First-principles data

Al4GaFe15 [P4/mmm, no. 123], Os substitutional on Fe (site 3 of 6), 6.67% Os; HISS (remark: doubtful: the cell isn't fully relaxed); electronic DOS in a window of about ±0.4 eV centered on the Fermi energy 0.369 states/eV per atom; spin polarisation near the Fermi level -32.45 %; net μ_spin per cell 40.43 μ_B; largest atomic spin magnetic moment 3.158 μ_B